DFT results

[r2SCAN] CaFeAl9 (P63/mmc, hexagonal): plasma frequency = 4.02 eV, rms Fermi velocity = 6.09 ×10⁵ m/s, resistivity times mean free path = 19.9 ×10⁻¹⁶ Ω m², lowest plasma frequency = 3.91 eV, highest plasma frequency = 4.23 eV, resistivity times mean free path along best axis = 18.1 ×10⁻¹⁶ Ω m²
[r2SCAN] BaSrPdAg (F-43m, cubic): plasma frequency = 4.09 eV, rms Fermi velocity = 5.74 ×10⁵ m/s, resistivity times mean free path = 17.9 ×10⁻¹⁶ Ω m²